| Formula | Case | Method | Remark | log10(k_des/s⁻¹) at 200 °C | log10(k_des/s⁻¹) at 300 °C | log10(k_des/s⁻¹) at 400 °C |
|---|---|---|---|---|---|---|
| Al(C5H7O2)Cl2 adsorbed on Al-terminated Ni2Al3(10-11) | acac: acetylacetonate | detailed balance with unit sticking on RPBE//rev-vdW-DF2 | the same calculation in rev-vdW-DF2 missed its lab check on binding energies | 8.9 | 10.8 | 12.0 |